According to vdW-DF2, the (11-20) surface of FrScSe2 in P63/mmc (6.0 Å film) has a calculated Eg^dir of 1.088 eV.

At the r2SCAN+SOC level, KPrS2 in R-3m (remark: doubtful: the cells may be in different spin or electronic states, so their differences needn't come from the stated change) shows a density of states within about 0.4 eV of the Fermi energy of 0.720 states/eV per atom.

According to HSE06, Ba2ZnSi2SO6 in P1 (middle pair) has a lattice constant a of 7.030 angstrom, a cell length b of 7.082 angstrom, a c lattice constant of 8.600 angstrom and a shortest S–S distance of 3.552 angstrom.

At the vdW-DF3-opt1 level, Na substituting for Sn in A15 Mo3Sn in Pm-3n (1 in 8) (remark: doubtful: it includes the strain energy of another functional's geometry) shows a substitution energy E_sub of 3.00 eV.

At the r²SCAN level, Be3MgPo4 in P-43m shows an incompressibility of 45 GPa.

According to optB88-vdW, the neutral O vacancy (V_O) (next to 1 Bi, 1 Ir and 1 Sc) in BiIrO8Sc2 in Cmmm (periodic cell with 24 atoms) (remark: not the ground state; doubtful: the moment doesn't fit the electron count, so bands are partly filled on this k-mesh) has a M_tot per cell of 3.807 μB and a largest local magnetic moment (spin contribution) of 0.959 μB.

At the HSE06 level, the (10-10) surface plane of Mo4Nb3W2 in P-3m1 (t_film = 3.9 Å) (remark: doubtful: it includes the strain energy of another functional's geometry) shows a surface formation energy of 3.25 J/m2.

According to mBEEF, B2 VRu in Pm-3m has a density of states within about 0.4 eV of the Fermi energy of 1.516 states/eV per atom.

According to PBEsol, the (10-10) surface plane of LaPbPd in P-62m (t_film = 13.4 Å) has a surface formation energy of 1.10 J/m2.

According to MACE-MPA-0 (machine-learned potential), ordered HgS0.25Se0.75 in Amm2 has an average volume per atom of 30.1 Å^3/atom.

At the HSE06 level, the (100) surface of YPt3As in I4mm (10.0 Å film) shows a work function Φ of 3.96 eV.

According to LDA, the (010) surface plane of In5N2P3 in Cm (t_film = 7.8 Å) has an ionization potential (IP) of 5.43 eV.

According to r²SCAN, the (001) surface of AgGaOS in P21/c (11.6 Å film) has an ionization potential (IP) of 6.30 eV.

According to r²SCAN, a substitutional Ta impurity at the Zr site (Ta_Zr) in Ni2Si2Zr in I4/mmm (1/5 substitution) has a density of states within about 0.4 eV of the Fermi energy of 0.570 states/eV per atom.

According to HISS, BaCaCuO3 in P-1 has a density of states within about 0.4 eV of the Fermi energy of 0.083 states/eV per atom.

At the vdW-DF-cx level, a slab model of the (11-20) surface of BiNiSn (ca. 8 Å thick, in the ordered crystal's own setting, outermost Sn sites occupied by Sb) shows a work function Φ of 4.21 eV.